Calculated properties

transition-state theory on optB88-vdW//r2SCAN+rVV10 gives tricarbonyl(cycloheptatriene)molybdenum adsorbed on clean Pt(111) (1.07 nm² cell) (remark: not checked against measurements; a lower, reacted state exists; crowded by its periodic images; its electronic state is in doubt; the adsorbed molecule has a nearly broken bond) a molecular desorption activation energy from the local Arrhenius slope at 250 °C of 3.46 eV, a log10 of the rate coefficient for molecular desorption in s⁻¹ at 150 °C of -19.7, a log10 of the rate coefficient for molecular desorption in s⁻¹ at 250 °C of -11.8, a log10 of the rate coefficient for molecular desorption in s⁻¹ at 350 °C of -6.4 and a log10 of the rate coefficient for molecular desorption in s⁻¹ at 450 °C of -2.6.
harmonic transition-state theory on r2SCAN+rVV10//rev-vdW-DF2 gives the reaction WO(Cp)* → W(Cp)* + O* on W(110) (remark: the same calculation in rev-vdW-DF2 missed its lab check on barriers; the barrier may be too low, as DFT didn't follow the whole path) a log10(k_1/s⁻¹), forward step, T = 200 °C of 4.6, a log10(k_1/s⁻¹), forward step, T = 300 °C of 6.1, a log10(k_1/s⁻¹), forward step, T = 400 °C of 7.2 and a log10 of the site-normalized backward rate constant in s⁻¹ at unit coverages, 300 °C of 3.5.
ωB97M-V without VV10//ωB97X-D3(BJ) predicts that gaseous LaCl3 (name: lanthanum trichloride) has a dipole moment μ of 1.92 D.
HSE06 + Boltzmann transport with a constant mean free path predicts that Ge4 Na3 Pt4 (#217) (r2SCAN structure) (remark: the same calculation in r2SCAN missed its lab check) has a low-field Hall coefficient R_0 at T = 295 K of 3.17 ×10⁻¹⁰ m³/C.